FeBaSO6 (P312) by DFT (PBEsol) → c44 41.53 GPa, largest local magnetic moment (spin contribution) 1.658 Bohr magnetons, ν_VRH 0.309, polycrystalline longitudinal sound velocity 6.433 km s⁻¹, speed of sound (shear waves, polycrystal) 3.384 km s⁻¹, elastic Debye temperature θ_D 486.6 K